double perovskite Ba₂TmSbO₆ was studied in DFT (r2SCAN) (remark: 4f levels left out), where its energy above hull (E_hull) equals 0.0 meV atom⁻¹, its D_calc equals 7.49 g/cm³ and its formation energy with SOC equals -2.990 eV/atom.
cubic K₃Zn₄F₁₂ in Im3̄m, No. 229 was studied in DFT (r2SCAN), where its L* equals 6, its CIELAB a* equals 11, its b* (CIELAB color) equals -8 and its CIE 1976 a,b chroma equals 14.
Within r2SCAN+rVV10, Hg2InBr in Cmcm is found to have a product of resistivity and electron mean free path along the least favourable axis of 187 ×10⁻¹⁶ Ω m².
Ba2LaIn2Sb4 in C2/m was studied in r2SCAN+rVV10, where its L* equals 70, its CIELAB a* equals -2, its b* (CIELAB color) equals -5 and its CIE 1976 a,b chroma equals 5.
Within r2SCAN+U shifted to the HSE06 gap, monoclinic CuCrF₅ in C2/m, No. 12 is found to have a static refractive index n(0) of 1.54, an optical permittivity ε_opt of 2.37, a refractive index n (λ = 589 nm) of 1.56, a birefringence Δn at long wavelengths of 0.096, a refractive-index anisotropy at 589 nm of 0.112 and an Abbe number of 42.
rock salt PaC was studied in DFT (r2SCAN), where its calculated bandgap energy equals 0.00 eV.
Within DFT (r2SCAN), orthorhombic Sc₂ZrRu in Immm, No. 71 is found to have a partial DOS of Sc 3d states at E_F per eV and Sc atom of 0.68, a partial DOS of Zr 4d states at E_F per eV and Zr atom of 0.59 and a partial DOS of Ru 4d states at E_F per eV and Ru atom of 0.22.
Within DFT (r2SCAN), orthorhombic YSc₅Pd₆ in Cmmm, No. 65 is found to have an Y 4d electron count per atom (filled states) of 2.1, an Y 4d-band center vs. E_F (occupied states) of -2.67 eV, a Sc 3d electron count per atom (filled states) of 1.7, a Sc 3d-band center vs. E_F (occupied states) of -2.40 eV, a Pd 4d electron count per atom (filled states) of 9.3 and a Pd 4d-band center vs. E_F (occupied states) of -3.65 eV.